Simulation summary

formula  case  functional  remark  quadrupole coupling C_Q of ⁷¹Ga [MHz]
InGaZnO4 in the amorphous phase  Ga atom (bonded to 5 O at 1.87 to 2.34 Å), pristine structure from quench run 5  r²SCAN with semicore states  such values missed their lab check; a learned potential made the glass  25.7